DFT results

## InAu2As (No. 31), constrained to the Pt2InAs lattice
PBE results
density of states within about 0.2 eV of the Fermi level: 0.299 states/eV per atom

## Al2Ru4NbTi (No. 123), (001) biaxial strain, ε = -1%
LAK results
density of states within about 0.2 eV of the Fermi level: 0.590 states/eV per atom